Calculated properties

Within HSE06 with spin-orbit coupling, lithium calcium antimonide (LiCaSb) (space group Pnma, no. 62) is found to have a HSE06 direct–fundamental gap difference including SOC of 0.00 eV and a decrease in the HSE06 bandgap on including SOC of 0.17 eV.
NaAg2BiO4 (space group P2/c) was studied in HSE06 with spin-orbit coupling, where its HSE06 direct–fundamental gap difference including SOC equals 0.24 eV and its decrease in the HSE06 bandgap on including SOC equals 0.00 eV.